DFT results

With LDA, we obtain for the 8-formula-unit perovskite BaTiO3 cell containing 1 Bi and 1 Li in place of Ba atoms (most stable configuration found, fully relaxed (zero stress), space group P4mm, a ≤ b ≤ c in pseudocubic setting, single domain, clamped, 0 K) (remark: the same calculation in r2SCAN+rVV10 missed its lab check; the cell is polar, so this may be a frozen ferroelectric's response) a permittivity between fields of ±1 MV/cm (along b) of 116, a polarization induced by 1 MV/cm (along b) of 10.14 μC/cm² and an energy density stored at 1 MV/cm (along b) of 4.47 J/cm³.
Calculations on perovskite BaZrO3 with 6 Zr replaced by Sn in a supercell of 8 formula units (one special quasirandom structure, stress-free geometry, space group P4/mmm, pseudocubic a ≤ b ≤ c, mechanically clamped single domain at 0 K) with PBEsol (remark: not checked against measurements; its symmetry isn't settled) yield a permittivity between fields of ±1 MV/cm (along c) of 26.5, a polarization induced by 1 MV/cm (along c) of 2.25 μC/cm² and an energy density stored at 1 MV/cm (along c) of 1.13 J/cm³.
With r2SCAN+rVV10 with PBEsol's Born charges and ε∞, we obtain for layered perovskite Sr5Ti4O13 (Ruddlesden-Popper type) with Pb occupying 2 of the Sr sites in every 2 formula units (lowest-energy arrangement found, stress-free, space group P-1, axes of the ideal Ruddlesden-Popper cell with a ≤ b, single domain at 0 K, clamped strain) (remark: this method missed its lab check) a permittivity between fields of ±1 MV/cm (along a) of 166, a polarization induced by 1 MV/cm (along a) of 14.57 μC/cm² and an energy density stored at 1 MV/cm (along a) of 5.51 J/cm³.
With PBEsol, we obtain for 16-formula-unit rock-salt MgO supercell with 1 Ti_Mg and 2 Li_Mg (most stable configuration found, fully relaxed (zero stress), space group I4/mmm, a ≤ b ≤ c in pseudocubic setting, single domain, clamped, 0 K) (remark: not checked against measurements; r2SCAN+rVV10 misses the rise in permittivity seen in real (Be,Mg)O films) a permittivity between fields of ±1 MV/cm (along c) of 13.7, a polarization induced by 1 MV/cm (along c) of 1.13 μC/cm² and an energy density stored at 1 MV/cm (along c) of 0.56 J/cm³.